thortveitite-type scandium pyrogermanate by DFT-LDA => formation energy -2.88 eV/atom